Computed values

| formula | space group | functional | result |
|---|---|---|---|
| NaLiAs<sub>2</sub>S<sub>4</sub> | P1 | at 0 K, r²SCAN+rVV10 | largest clamped electro-optic coefficient 19.60 pm/V; maximum n³r (clamped) 416.2 pm/V; n³r^S/ε in the optimum orientation (ε ∥ applied field) 28.84 pm/V |
| LiScSeS | P3m1 | at 0 K, r²SCAN | largest clamped electro-optic coefficient 2.48 pm/V; n³r^S/ε in the optimum orientation (ε ∥ applied field) 2.55 pm/V; maximum n³r (clamped) 33.0 pm/V |
| chalcopyrite magnesium germanium phosphide | - | at 0 K, r²SCAN | largest clamped electro-optic coefficient 3.54 pm/V; n³r^S/ε in the optimum orientation (ε ∥ applied field) 8.13 pm/V; maximum n³r (clamped) 86.0 pm/V |
| BeGeAsP | Cc | at 0 K, r²SCAN+rVV10 | largest clamped electro-optic coefficient 1.49 pm/V; maximum n³r (clamped) 50.8 pm/V; n³r^S/ε in the optimum orientation (ε ∥ applied field) 4.41 pm/V |
| CuCd2GaTe4 | I-42m | at 0 K, r²SCAN+rVV10 | largest clamped electro-optic coefficient 6.71 pm/V; maximum n³r (clamped) 195.0 pm/V; n³r^S/ε in the optimum orientation (ε ∥ applied field) 16.17 pm/V |
| Li2In2SiS6 | Cc | at 0 K, r²SCAN | largest clamped electro-optic coefficient 1.94 pm/V; max. n³r^S/ε (ε parallel to the field) 2.03 pm/V; clamped Pockels figure of merit n³r maximised over direction 19.8 pm/V |
| Au<sub>2</sub>O(SeO<sub>3</sub>)<sub>2</sub> | Pba2 | at 0 K, r²SCAN+rVV10 | largest clamped electro-optic coefficient 1.57 pm/V; maximum n³r (clamped) 15.3 pm/V; n³r^S/ε in the optimum orientation (ε ∥ applied field) 2.86 pm/V |
| Al<sub>2</sub>SiTe | I-42d | at 0 K, r²SCAN | largest clamped electro-optic coefficient 2.74 pm/V; max. n³r^S/ε (ε parallel to the field) 6.95 pm/V; clamped Pockels figure of merit n³r maximised over direction 82.9 pm/V |
| arsenic(II) sulfide (As<sub>4</sub>S<sub>4</sub>) | C2/c | at 0 K, the Pockels tensor | largest clamped electro-optic coefficient 0.00 pm/V; n³r^S/ε in the optimum orientation (ε ∥ applied field) 0.00 pm/V; maximum n³r (clamped) 0.00 pm/V |
| hexagonal Al<sub>4</sub>SiC<sub>4</sub> | - | at 0 K, r²SCAN+rVV10 | largest clamped electro-optic coefficient 1.01 pm/V; maximum n³r (clamped) 21.8 pm/V; n³r^S/ε in the optimum orientation (ε ∥ applied field) 1.35 pm/V |
| KSmMo<sub>2</sub>O<sub>8</sub> | I-4 | at 0 K, r²SCAN | largest clamped electro-optic coefficient 2.85 pm/V; max. n³r^S/ε (ε parallel to the field) 1.84 pm/V; clamped Pockels figure of merit n³r maximised over direction 20.9 pm/V |
| chalcopyrite zinc tin phosphide | - | at 0 K, r²SCAN | largest clamped electro-optic coefficient 2.89 pm/V; n³r^S/ε in the optimum orientation (ε ∥ applied field) 7.73 pm/V; maximum n³r (clamped) 98.7 pm/V |
| CH<sub>2</sub>ON<sub>4</sub> | P4<sub>1</sub>2<sub>1</sub>2 | at 0 K, r²SCAN+rVV10 | largest clamped electro-optic coefficient 0.54 pm/V; maximum n³r (clamped) 2.1 pm/V; n³r^S/ε in the optimum orientation (ε ∥ applied field) 0.61 pm/V |
| AgAlTe2 | I-42d | at 0 K, r²SCAN | largest clamped electro-optic coefficient 4.61 pm/V; n³r^S/ε in the optimum orientation (ε ∥ applied field) 10.09 pm/V; maximum n³r (clamped) 95.9 pm/V |
| AlSiCN | Pmn2<sub>1</sub> | at 0 K, r²SCAN+rVV10 | largest clamped electro-optic coefficient 0.97 pm/V; maximum n³r (clamped) 12.7 pm/V; n³r^S/ε in the optimum orientation (ε ∥ applied field) 1.26 pm/V |
| SrNdAlO<sub>4</sub> | I4mm | at 0 K, r²SCAN | largest clamped electro-optic coefficient 4.45 pm/V; max. n³r^S/ε (ε parallel to the field) 2.20 pm/V; clamped Pockels figure of merit n³r maximised over direction 35.8 pm/V |
| MgCd<sub>2</sub>Se<sub>3</sub> | Cc | at 0 K, r²SCAN | largest clamped electro-optic coefficient 3.69 pm/V; max. n³r^S/ε (ε parallel to the field) 5.53 pm/V; clamped Pockels figure of merit n³r maximised over direction 48.2 pm/V |
| urea (CH<sub>4</sub>ON<sub>2</sub>) | P-42<sub>1</sub>m | at 0 K, r²SCAN+rVV10 | largest clamped electro-optic coefficient 0.43 pm/V; maximum n³r (clamped) 1.5 pm/V; n³r^S/ε in the optimum orientation (ε ∥ applied field) 0.46 pm/V |
| ScIn<sub>3</sub>S<sub>6</sub> | R3 | at 0 K, r²SCAN | largest clamped electro-optic coefficient 1.32 pm/V; max. n³r^S/ε (ε parallel to the field) 1.55 pm/V; clamped Pockels figure of merit n³r maximised over direction 28.6 pm/V |
| Cd2ZnS3 | Imm2 | at 0 K, r²SCAN | largest clamped electro-optic coefficient 3.31 pm/V; max. n³r^S/ε (ε parallel to the field) 4.77 pm/V; clamped Pockels figure of merit n³r maximised over direction 43.0 pm/V |
| Mg<sub>2</sub>SnSiN<sub>4</sub> | I-42m | at 0 K, r²SCAN | largest clamped electro-optic coefficient 1.12 pm/V; max. n³r^S/ε (ε parallel to the field) 1.35 pm/V; clamped Pockels figure of merit n³r maximised over direction 12.0 pm/V |
| Ca<sub>3</sub>Sn<sub>2</sub>O<sub>7</sub> | Cmc2<sub>1</sub> | at 0 K, r²SCAN | largest clamped electro-optic coefficient 0.93 pm/V; n³r^S/ε in the optimum orientation (ε ∥ applied field) 0.49 pm/V; maximum n³r (clamped) 6.7 pm/V |
| ZnBeTe<sub>2</sub> | I-42d | at 0 K, r²SCAN | largest clamped electro-optic coefficient 2.07 pm/V; clamped Pockels figure of merit n³r maximised over direction 41.7 pm/V; max. n³r^S/ε (ε parallel to the field) 4.40 pm/V |
| ZnGa2SiAs4 | I-4 | at 0 K, r²SCAN | largest clamped electro-optic coefficient 2.41 pm/V; max. n³r^S/ε (ε parallel to the field) 7.01 pm/V; clamped Pockels figure of merit n³r maximised over direction 93.0 pm/V |